Q: What does PET-OMAD-S (machine-learned potential) give for Nb2CN (space group Fd-3m)?
A: The energy per atom referenced to the P4/mmm atomic arrangement is -56.17 meV atom⁻¹.

Q: What does PET-MAD-S 1.6+D3(BJ) (machine-learned potential) give for Li2BrCl (space group R-3m)?
A: The energy per atom referenced to the P4/mmm atomic arrangement is -6.941 meV atom⁻¹.

Task: estimate the rigid-ion Morse (force field) result for calcium magnesium dioxide (space group R3̄m, rhombohedral).
Answer: energy per atom referenced to the P4/mmm atomic arrangement -81.58 meV atom⁻¹

Q: What does PET-OMAD-S (machine-learned potential) give for ordered Sc₀.₅Ga₀.₅N (space group Imma, orthorhombic)?
A: The energy per atom referenced to the P4/mmm atomic arrangement is -31.46 meV atom⁻¹.